formula; symmetry; method; result
Lu5GaS9; P-1; r2SCAN; "electrons per atom (filled shells, S 3p) 4.7; band centre from the valence band top (filled shells, S 3p) -2.03 eV"
orthorhombic Na₂LaReN₄; Pmn2₁; r2SCAN; "electrons per atom (filled shells, N 2p) 4.1; band centre from the valence band top (filled shells, N 2p) -2.03 eV"
monoclinic La₃In₂Ga₄; C2/m; r2SCAN; "electrons per atom (filled shells, La 5d) 2.0; band centre from the Fermi level (filled shells, La 5d) -1.70 eV; electrons per atom (filled shells, La 4f) 0.1; band centre from the Fermi level (filled shells, La 4f) -1.35 eV; electrons per atom (filled shells, In 5s) 1.0; band centre from the Fermi level (filled shells, In 5s) -6.04 eV"
K2Be2SnF8; R-3m; r2SCAN; "electrons per atom (filled shells, K 3p) 6.0; band centre from the valence band top (filled shells, K 3p) -10.87 eV; electrons per atom (filled shells, Sn 5s) 1.8; band centre from the valence band top (filled shells, Sn 5s) -2.79 eV; electrons per atom (filled shells, Sn 5p) 0.6; band centre from the valence band top (filled shells, Sn 5p) -3.79 eV"
monoclinic FrTl₅Cl₆; C2/m; r2SCAN+rVV10; "electrons per atom (filled shells, Tl 6s) 1.9; band centre from the valence band top (filled shells, Tl 6s) -3.44 eV; electrons per atom (filled shells, Tl 6p) 0.8; electrons per atom (filled shells, Cl 3p) 5.5; band centre from the valence band top (filled shells, Cl 3p) -1.96 eV"
monoclinic C₆H₄S₄; P2₁/c; r2SCAN+rVV10; "electrons per atom (filled shells, C 2p) 3.1; electrons per atom (filled shells, H 1s) 0.6; band centre from the valence band top (filled shells, H 1s) -8.58 eV; electrons per atom (filled shells, S 3p) 3.9; band centre from the valence band top (filled shells, S 3p) -5.37 eV"
MnPd4Sb; C2/m; r2SCAN; "electrons per atom (filled shells, Mn 3d) 5.4; band centre from the Fermi level (filled shells, Mn 3d) -3.22 eV; electrons per atom (filled shells, Pd 4d) 9.4; band centre from the Fermi level (filled shells, Pd 4d) -2.92 eV; electrons per atom (filled shells, Sb 5s) 1.6; band centre from the Fermi level (filled shells, Sb 5s) -10.19 eV"
Fe2Ni2Ir; C2/m; r2SCAN; "electrons per atom (filled shells, Fe 3d) 6.6; band centre from the Fermi level (filled shells, Fe 3d) -3.32 eV; electrons per atom (filled shells, Ni 3d) 8.8; band centre from the Fermi level (filled shells, Ni 3d) -2.23 eV; electrons per atom (filled shells, Ir 5d) 8.2; band centre from the Fermi level (filled shells, Ir 5d) -3.33 eV"
KSrTaSe4; P21/m; r2SCAN+rVV10; "electrons per atom (filled shells, K 3p) 6.0; band centre from the valence band top (filled shells, K 3p) -13.16 eV; electrons per atom (filled shells, Ta 5d) 3.7; electrons per atom (filled shells, Se 4p) 4.8; band centre from the valence band top (filled shells, Se 4p) -1.73 eV"
orthorhombic Ta₆Fe₅Ni; Immm; r2SCAN; "electrons per atom (filled shells, Ta 5d) 4.0; band centre from the Fermi level (filled shells, Ta 5d) -2.79 eV; electrons per atom (filled shells, Fe 3d) 6.8; band centre from the Fermi level (filled shells, Fe 3d) -2.21 eV; electrons per atom (filled shells, Ni 3d) 8.7; band centre from the Fermi level (filled shells, Ni 3d) -2.62 eV"
monoclinic YAgW₂O₈; C2/m; r2SCAN; "electrons per atom (filled shells, O 2p) 4.8; band centre from the valence band top (filled shells, O 2p) -2.94 eV"
hexagonal Ti₂Nb₂GaC₃; P6₃/mmc; r2SCAN; "electrons per atom (filled shells, Ti 3d) 2.8; band centre from the Fermi level (filled shells, Ti 3d) -2.43 eV; electrons per atom (filled shells, Nb 4d) 3.9; electrons per atom (filled shells, Ga 4s) 1.2; band centre from the Fermi level (filled shells, Ga 4s) -5.90 eV; electrons per atom (filled shells, Ga 4p) 2.3"
monoclinic SrMoSiO₅; C2/c; r2SCAN+U; "electrons per atom (filled shells, Mo 4d) 3.7; band centre from the valence band top (filled shells, Mo 4d) -4.19 eV; electrons per atom (filled shells, Si 3p) 0.9; band centre from the valence band top (filled shells, Si 3p) -5.83 eV; electrons per atom (filled shells, O 2p) 5.1; band centre from the valence band top (filled shells, O 2p) -4.32 eV"
orthorhombic Ba₄NiGa₃; Pmm2; r2SCAN; "electrons per atom (filled shells, Ba 5p) 6.0; band centre from the Fermi level (filled shells, Ba 5p) -14.22 eV; electrons per atom (filled shells, Ni 3d) 9.0; band centre from the Fermi level (filled shells, Ni 3d) -1.48 eV; electrons per atom (filled shells, Ga 4s) 1.4; band centre from the Fermi level (filled shells, Ga 4s) -6.08 eV"
orthorhombic K₅AsS₄Br₂; Amm2; r2SCAN+rVV10; "electrons per atom (filled shells, K 3p) 6.0; band centre from the valence band top (filled shells, K 3p) -12.90 eV; electrons per atom (filled shells, As 4s) 1.4; band centre from the valence band top (filled shells, As 4s) -12.51 eV; electrons per atom (filled shells, As 4p) 2.7; electrons per atom (filled shells, S 3p) 4.9"
monoclinic RbAuPSe₂S; C2/m; r2SCAN+rVV10; "electrons per atom (filled shells, Rb 4p) 6.0; band centre from the valence band top (filled shells, Rb 4p) -10.47 eV; electrons per atom (filled shells, Au 5d) 9.6; band centre from the valence band top (filled shells, Au 5d) -3.16 eV; electrons per atom (filled shells, P 3p) 3.0; electrons per atom (filled shells, Se 4p) 4.5"